DFT results

C dangling bond back-bonded to three Si atoms near the interface of SiO2 on the polar (0001) and (000-1) faces of 4H-SiC, 0.8 Å into the 4H-SiC from interface 2, the C face, (000-1), of 4H-SiC against SiO2, total charge 0, reaction: C• + H2O → C-OH + H by HSE (remark: one path at one site in one model; the released atom ends up bonded, not free; an end point may not be fully relaxed; not checked against measurements) → energy of the transition state with respect to the neutral dangling bond plus free H2O 2.88 eV, EFS relative to neutral DB + H2O(g) 2.01 eV